Q: What does HLE16 give for cubic HfAuGa in F-43m, no. 216?
A: The birefringence (extraordinary less ordinary index) is 0.000.

Task: estimate the DFT (PBEsol) result for LiLuPdSi in F-43m.
Answer: birefringence (extraordinary less ordinary index) 0.000